* tetragonal C$_{2}$Y, (001)-oriented surface, t$_{film}$ = 15.4 Å: r2SCAN meta-GGA work function φ 4.24 eV
* PdAu2Zn2 (R-3m), (0001) surface, 9.5 Å film: r2SCAN meta-GGA (remark: doubtful) work function φ 4.50 eV
* YPd6Zn5 (Cmmm), (010) surface, 18.5 Å film: HSE06 hybrid DFT work function φ 4.14 eV
* CuSnSb2 (I-42d), (110) surface, 6.5 Å film: r2SCAN+SOC work function φ 4.89 eV
* CaMg2Cu4, (100) film, about 13 Å thick (on the ordered crystal's own axes), with Ag for the outermost Cu: DFT (PBEsol) work function φ 3.99 eV
* PbFCl-type FNdSe, (100)-oriented surface, t$_{film}$ = 4.0 Å: DFT (PBEsol) work function φ 5.28 eV
* Mg2Pd (I4/mcm), (101) surface, 8.4 Å film: r2SCAN meta-GGA work function φ 3.82 eV
* Au5CuSn6 (P-31m), (10-10) surface, 12.9 Å film: r2SCAN+SOC work function φ 4.50 eV
* Al$_{3}$CoIrRh (P4mm), (110)-oriented surface, t$_{film}$ = 6.2 Å: r2SCAN meta-GGA work function φ 4.93 eV
* RuRh3 (I4/mmm), (100) surface, 9.4 Å film: HSE06 hybrid DFT work function φ 5.12 eV
* FOPu (P4/nmm), (100)-oriented surface, t$_{film}$ = 9.8 Å: DFT (PBEsol) (remark: doubtful) work function φ 2.42 eV
* Ba2AuCu (Fm-3m), (110) surface, 8.2 Å film: HSE06 hybrid DFT work function φ 2.34 eV